Simulation summary

At the Meep, on r2SCAN with the gap of VASP's r2SCAN level, Ruddlesden-Popper Sr2MnO4 (gap: own, wavelength: 248, period: 100, width: 30, height: 150) shows a WGP ER (λ = 248 nm) of 14.4 dB and a transmission of the wire grid at 248 nm of 55 %.